Calculated properties

Crystal & Space group & Functional & Remark & Energy relative to the R-3 structure [meV/atom] \\
\hline
LiNbO3-type ZnGeO3 & R3c & PBEsol & - & 61.96 \\
orthorhombic CaO3Sn & Cmcm & HSE06 & doubtful: it includes the strain energy of another functional's geometry & 37.89 \\